DFT results

- Sc₄Rh₂PdZn (#166), substitutional Zr on the Sc site (Zr_Sc) (next to 1 Pd, 4 Rh and 3 Zn), 1 out of 16: HSE06 hybrid DFT energy of substitution 0.4 eV
- GaAlPAs (#156), substitutional Ge on the P site (Ge_P), 1 out of 9: DFT (PBEsol) energy of substitution 1.9 eV